compound  case  functional  remark  ¹¹⁵In C_Q [MHz]
amorphous indium-zinc oxide (2:1 In:Zn)  In atom (bonded to 5 O; 3.73 Å from the defect) at an O vacancy (charge +2; the missing O was bonded to 3 In and 1 Zn; nearest metals Zn at 2.0 Å, In at 2.4 Å, In at 2.5 Å, In at 2.6 Å and In at 3.3 Å)  LAK on r2SCAN geometries  such values missed their lab check, which had only other elements; a learned potential made the glass  -244
amorphous In-Zn oxide (In:Zn = 5:1)  In atom (bonded to 6 O at 2.09 to 2.62 Å), defect-free, quenched sample 7  LAK on r2SCAN geometries  such values missed their lab check, which had only other elements; a learned potential made the glass  -292